Simulation summary

NaFeNb2O6 in P4/mmm (at 10 GPa) was studied in PBEsol, where its magnetic moment per atom equals 0.33 μB/atom.
spherocobaltite (CoCO$_3$) (ε_[0001] = +3%, uniaxial) was studied in PBE+U, where its magnetic moment per atom equals 0.00 μB/atom.
Cs2MnAs2O7 in Cc was studied in PBE+U, where its magnetic moment per atom equals 0.00 μB/atom.
Within HSE06, trigonal TiPtSe$_2$Te$_2$ in No. 164 (pressurized to 3 GPa) is found to have a magnetic moment per atom of 0.05 μB/atom.